## BiInO4 in Cmmm, He at an interstitial site
DFT-r2SCAN results
He–host binding energy for a single guest atom: -1.14 eV
V(host + one He atom) − V(host): 1.8 Å3
net spin moment change of the simulation cell after inserting one helium atom: 0.00 μB

## ordered TiGe0.125Si0.875 in P-1, F at an interstitial site
DFT-r2SCAN results
F–host binding energy for a single guest atom: 0.75 eV
V(host + one F atom) − V(host): 10.5 Å3
net spin moment change of the simulation cell after inserting one fluorine atom: 0.00 μB

## LiIr4Al3 in I4/mmm
DFT-r2SCAN results
theoretical density: 13.65 g/cm3
energy above the convex hull of competing phases: 12 meV atom⁻¹
cohesive energy: 6.00 eV/atom
Fermi-level density of states: 0.23 per eV per atom

## Ca2ZnSi2O7 in P-421m, (101) surface
HSE06, as a correction to r2SCAN results
HSE06 electron affinity: 1.53 eV
HSE06 ionisation potential (IP): 7.45 eV

## La3PtSn (100) in Pnma
r2SCAN+rVV10 results
vacuum work function: 3.0 eV

## Cu3ScO6 in C2/m
DFT-r2SCAN results
formation energy: -1.3 eV/atom

## Sr3Ni6As4P2 in Immm
DFT-r2SCAN results
theoretical density: 6.23 g/cm3
energy above the convex hull of competing phases: 37 meV atom⁻¹
cohesive energy: 4.22 eV/atom
Fermi-level density of states: 0.60 per eV per atom

## LuWO4 (010) in P2/c, on: cation
r2SCAN+U results
NH3 adsorption energy at a metal or metalloid cation site: -1.12 eV